crystal	space group	case	theory	remark	result
Si3N4 on the polar faces of GaN	-	N atom (bonded to 1 H at 1.02 Å and 2 Si at 1.69 to 1.72 Å; 2.8 Å from the defect's centre; 2.8 Å into the amorphous Si3N4 from the interface at the Ga face (0001) of GaN) at an N dangling bond (backed by two Si and one Ga) (charge -1; 1.1 Å into the amorphous Si3N4 from the interface at the Ga face (0001) of GaN) in a stack	HSE06 ΔSCF	atoms' shifts narrowly missed their lab check; one small model of the interface; includes this model's interface dipole	core-level N 1s binding-energy shift (relative to the mean line inside the GaN without the defect) -0.32 eV
F adatom on Ir(211) precovered with 12.8 F atoms per nm²	-	A = 1.09 nm²	rev-vdW-DF2	this method missed its lab check on clean surfaces	adsorption energy (negative if bound) -3.45 eV; change in adsorption energy from the clean surface (positive if weaker) 0.81 eV
Al-doped cubic ZnS (F-43m) with 3.12% of the Zn sites substituted (8.0×10²⁰ cm⁻³)	-	periodically repeated neutral dopants, lattice constants fixed at the undoped r2SCAN values, no SOC	r²SCAN	not checked against measurements	band velocity relative to the undoped band's (corrected for the array's band folding, at the Fermi surface) 0.99; spectral weight kept by the unfolded band (at the Fermi surface) 98 %; share of the band on Al (at the Fermi surface) 2.1 %; share of the band on the replaced atom before doping (at the Fermi surface) 1.4 %
decomposition of surface-bound RhCl(CO)<sub>2</sub> to surface-bound Rh(CO)<sub>2</sub> and Cl on Rh(111) with 15.9 coadsorbed Zn atoms per nm²	-	A = 1.01 nm²	RPBE//rev-vdW-DF2	-	energy of the transition state relative to the gas-phase reactant -0.94 eV; energy of the transition state less that on the clean surface, both relative to the gas 0.79 eV
MoO2(acac)2 adsorbed on Mo(110) precovered with 9.1 NH per nm²	-	1.75 nm² cell, acac: acetylacetonate	optB88-vdW//rev-vdW-DF2	the same calculation in rev-vdW-DF2 missed its lab check on clean surfaces; the layer rearranges into a higher form than its reference, and a lower one may exist; the layer has a lower arrangement that the search missed	adsorption energy (negative if bound) -4.76 eV
Bi diffusion along the Σ3 (111)[1-10] symmetric tilt grain boundary in fcc Cu	-	-	PBEsol	the same calculation in r2SCAN missed its lab check	activation energy including any defect formation (along [1-10]) 1.51 eV; activation energy including any defect formation (along [11-2]) 1.51 eV; activation energy in the easiest direction minus the bulk's -0.05 eV; activation energy in the easiest direction minus the bulk's, plus the segregation energy -0.02 eV
gaseous GeBrI	-	name: bromoiodogermylene	binary-encounter-Bethe (BEB) theory on G0W0 levels//ωB97X-D3(BJ)	not checked against measurements	electron energy at the peak of the ionization cross section 54 eV
nitrogen on the oxygen site near the interface of a-Al<sub>2</sub>O<sub>3</sub> on a-InGa<sub>3</sub>Zn<sub>2</sub>O<sub>8</sub>	-	1.2 Å into the amorphous Al2O3 from interface 1, at a site bonded to 2 Al + 1 Ga, Fermi level at the VBM of amorphous InGa3Zn2O8, against N2 molecules and O2 molecules	r²SCAN	one site in one model; not checked against measurements	formation energy (charge 0) 4.93 eV; formation energy (charge -1) 6.07 eV
interstitial F at the (11-21) twin boundary in WC-type TaN	-	one solute atom per 0.66 nm²	RPBE	not checked against measurements	Rice-Wang change in the work of separation per solute atom (negative if embrittling) (solute at its most stable site on either fracture surface) -5.27 eV
reaction 2 W(s) + NH3(g) → W2N(s) + 3/2 H2(g)	-	-	optB88-vdW//rev-vdW-DF2	not checked against measurements	electronic reaction energy -0.04 eV; reaction free energy with each gas at 1 bar (200 °C) -0.48 eV; reaction free energy with each gas at 1 bar (300 °C) -0.51 eV; reaction free energy with each gas at 1 bar (400 °C) -0.54 eV
amorphous SiO<sub>2</sub> slab with 4.1 Si-bound CH<sub>3</sub> groups per nm² of surface	-	etch step (*O)2Si(CH3)2 + H2O(g) → (*O)2Si(CH3)(OH) + CH4(g) (H2O replacing CH3), Si site, starting coordination 2 O (1.64, 1.65 Å) + 2 C (1.84, 1.85 Å), rupture of the 1.85 Å bond, lateral cell area 1.45 nm²	transition-state theory on r2SCAN+rVV10	this method missed its lab check on barriers; may include the release of crowding strain; one patch of a glass that a learned potential made; one site of one small amorphous model	log10 of the rate constant of crossing the barrier in s⁻¹ (from the adsorbed state, 25 °C) -25.0; log10 of the rate constant of crossing the barrier in s⁻¹ (from the adsorbed state, 250 °C) -9.5
non-crystalline In-Zn oxide of metal composition In:Zn = 5:1	-	O atom (bonded to 2 In and 2 Zn; 2.70 Å from the defect) at interstitial H (charge -1; as H on metal; nearest metals In at 1.9 Å, In at 2.0 Å, In at 2.8 Å, Zn at 3.0 Å and In at 3.2 Å)	LAK on r2SCAN geometries	such values missed their lab check; a learned potential made the glass; usually not the lowest form at this charge; includes a lasting rearrangement of the glass	quadrupole coupling C_Q of ¹⁷O -1.59 MHz
hydroxylated α-Al2O3(0001), with 15.3 bridging OH per nm²	-	Si atom (in SiH2; bonded to 2 H, and to 2 O of the surface) of the adsorbed product of the step O-H* + O-SiH3* → (O)2SiH2* + H2 (earlier: SiH3(NiPr2) binds at O-H and loses NiPr2 as HNiPr2), coverage 0.73 per nm²	r2SCAN on r2SCAN+rVV10 geometries	the product may have lower forms	Bader charge of Si (ground state) 2.96 e; Bader charge of Si (with the core hole, counting its charge) 2.65 e; adsorbate's gain of Bader electrons with the core hole (which overstates the charge transfer) 0.50
Co adatom at a close-packed Pt(100) step	-	-	transition-state theory on r2SCAN+rVV10	this method missed its lab check on barriers	rate per path of descending the step by a hop (25 °C) 2e-06 s⁻¹; rate per path of descending the step by a hop (100 °C) 0.0097 s⁻¹; rate per path of descending the step by a hop (250 °C) 160 s⁻¹; rate per path of descending the step by a hop (400 °C) 35000 s⁻¹
a free-standing (101) film of 4 cation layers cut from polar orthorhombic (Pca21) HfO2	-	polar axis c, with 3 H2O taken up on each face and 1 × (H⁺ taken off on the positive face and H⁺ added on the negative face) per 36 Å² cell	LDA on r2SCAN+rVV10 geometries	not checked against measurements; the bare film is only metastable	energy change from the bare film (per cell, taking up H2O, negative if favorable) -11.243 eV
reaction SiH2Cl2* → SiH2Cl* + Cl* on Si-terminated IrSi(011) (axes b < a < c) precovered with 8.9 Cl per nm²	-	A = 1.57 nm²	r2SCAN+rVV10//rev-vdW-DF2	the same calculation in rev-vdW-DF2 missed its lab check on clean surfaces' barriers; the layer rearranges into a higher form than its reference, and a lower one may exist	activation barrier from the adsorbed reactant 0.76 eV; reverse activation barrier from the separately adsorbed products 0.75 eV; energy of the transition state relative to the gas-phase reactant 0.38 eV
Ru(0001)-(2×2) with 0.25 ML of O in hcp sites	-	C atom (bonded to 3 H and C; C-C 1.53 Å) of intact adsorbed ZnEt2, at a coverage of 0.57/nm²	r2SCAN on r2SCAN+rVV10 geometries	at best metastable, as a reacted form is lower	Bader charge of C (ground state) 0.02 e; Bader charge of C (with the core hole, counting its charge) -1.08 e; adsorbate's gain of Bader electrons with the core hole (which overstates the charge transfer) 0.34
wurtzite AlN	P6<sub>3</sub>mc	complex formed by a N vacancy and a S atom occupying a N lattice site, lowest formation energy configuration for each q	HSE06	not checked against measurements	change in formation energy at a hydrostatic volume change of -1.5% (charge +1, Fermi level at the valence band top) 234 meV; change in formation energy at a hydrostatic volume change of +1.5% (charge +1, Fermi level at the valence band top) -237 meV; change in formation energy at -2% biaxial strain in the (001) plane (charge +1, Fermi level at the valence band top) 200 meV; change in formation energy at +2% biaxial strain in the (001) plane (charge +1, Fermi level at the valence band top) -296 meV; change in formation energy at -1% strain under uniaxial stress along [100] in the most favourable orientation (charge +1, Fermi level at the valence band top) 0 meV; change in formation energy at +1% strain under uniaxial stress along [100] in the most favourable orientation (charge +1, Fermi level at the valence band top) -87 meV
gaseous Mn(CO)(N2)	-	name: carbonyl(dinitrogen)manganese	ωB97M-V//ωB97X-D3(BJ)	not checked against measurements	adiabatic ionization energy 5.88 eV
crystalline GaAlAs<sub>2</sub> (P-4m2) with 3.4×10²⁰ cm⁻³ of Cd impurities at 3.12% Al-site occupancy	-	ordered alloy supercell, periodic charge-neutral doping, pristine r2SCAN lattice constants, SOC not included	r²SCAN	the same calculation in HSE06 missed its lab check	theoretical change in the band gap on doping (between the host-like band edges) -0.077 eV
bixbyite Dy<sub>2</sub>O<sub>3</sub>	-	Co in an interstitial position	HSE06	a lower state may be missing; this method missed its lab check on levels	zero phonon line (electron capture at charge +2) 2.79 eV; relaxation energy (electron capture at charge +2) 1.61 eV; emission peak if radiative (electron capture at charge +2) 1.19 eV; emission width at 300 K (electron capture at charge +2) 0.76 eV
Te-doped InAlP<sub>2</sub> (P4̅m2), 6.25% Te_P, 1.4×10²¹ cm⁻³	-	ordered alloy supercell, periodic charge-neutral doping, pristine r2SCAN lattice constants, SOC not included	r²SCAN	the same calculation in HSE06 missed its lab check	optical effective mass (undoped host with as many electrons in rigid bands) 0.446 m_e; unscreened plasma energy (undoped host with as many electrons in rigid bands) 2.05 eV
wurtzite Al0.67Sc0.33N with Mg on 4.17% of the cation sites and Si on 4.17% of the cation sites	-	stress-free, one quasi-random Al28Sc16Si2Mg2N48 cell, uniform polarization reversal through the layered hexagonal structure	r2SCAN+rVV10	not checked against measurements	switching barrier 82.9 meV per formula unit; energy of the reversed state relative to the start, with the dopants left in place 3.6 meV per formula unit; spontaneous polarization (half the charge switched along c) 111.7 μC/cm²
NbP	I4<sub>1</sub>md	freestanding (112) thin film (t = 1.09 nm), thickness: 10 atomic layers, termination: asymmetric (Nb on top), adsorbate: F (ordered, top side only), coverage: 3.4 atoms/nm²	r²SCAN	magnetic here, unlike the bulk, perhaps spuriously; functionals differ widely on its moments	largest atomic magnetic moment 0.38 μB; lowest atomic magnetic moment (negative if opposed to the largest) -0.02 μB; net sum of the atomic magnetic moments (per 21-atom cell) 0.52 μB